free-standing La₂O₃ (101̄0) thin film of 4 cation layers (hexagonal, P-3m1), 2×1 slab supercell, top and bottom each binding 2 H₂O per 48 Å² cell, (hkl) in the 3.9 × 3.9 × 6.1 Å setting; HSE06 on r²SCAN+rVV10 geometries (remark: not checked against measurements; sensitive to the arrangement of H; the k-mesh can miss a band edge); χ (from bulk CBM, face with higher E_vac) 0.84 eV; electron affinity measured from the bulk EC to the lower of the two surface vacuum levels 0.63 eV
Pbcn ZrO₂ (101) slab in vacuum (5 cation layers), pristine surface, indexed using lattice parameters 5.0, 5.6 and 5.2 Å; one-shot HSE06 on r²SCAN+rVV10 orbitals and geometries (remark: not checked against measurements; the Pbcn crystal isn't quite a minimum; it may have no barrier to the lower form; only metastable; the k-mesh can miss a band edge); χ (from bulk CBM, face with higher E_vac) 1.02 eV; electron affinity measured from the bulk EC to the lower of the two surface vacuum levels 0.65 eV
a free-standing (101) film of 6 cation layers cut from rutile (P42/mnm) GeO2, 2×1 cell, with 5 HF taken up on each face per 46 Å² cell; r²SCAN+rVV10 (remark: not checked against measurements; some molecules are loosely bound and turn easily; sensitive to the arrangement of H; the k-mesh can miss a band edge); χ (from bulk CBM, face with higher E_vac) 5.66 eV; electron affinity measured from the bulk EC to the lower of the two surface vacuum levels 5.14 eV
freestanding SnO₂ thin film with (001) surfaces and 6 cation layers derived from the orthorhombic α-PbO₂-type structure (Pbcn), 2×1 slab supercell, top and bottom each binding 3 HF per 54 Å² cell, (hkl) in the 4.7 × 5.7 × 5.2 Å setting; one-shot HSE06 on r²SCAN+rVV10 orbitals and geometries (remark: not checked against measurements; sensitive to the arrangement of H; the k-mesh can miss a band edge); mean electron affinity χ of the two faces, referenced to the bulk conduction band minimum 6.63 eV
a free-standing (101) film of 8 cation layers cut from polar orthorhombic (Pca21) HfO2, polar axis c, with 2 × (F⁻ added on the positive face and O replaced by F on the negative face) per 36 Å² cell; one-shot HSE06 on r²SCAN+rVV10 orbitals and geometries (remark: not checked against measurements; it may have no barrier to the lower form; only metastable; the k-mesh can miss a band edge); depth of the bulk conduction band minimum below the vacuum level of the positive polar face 2.50 eV; electron affinity from the bulk CBM at the negative polar surface 1.98 eV
vacuum-separated HfO₂ (1̄11) slab containing 6 cation layers and constructed from the monoclinic structure (space group P21/c), no surface passivation, Sm incorporated on Hf sites of the second cation layer from the top, 2 per 44 Å² cell along with 1 oxygen vacancy; one-shot HSE06 on r²SCAN+rVV10 orbitals and geometries (remark: not checked against measurements; includes a move of the O vacancy to the surface; the k-mesh can miss a band edge; 4f levels left out); dopant-side electron affinity 1.86 eV; computed bandgap energy (counting any surface states) 5.5 eV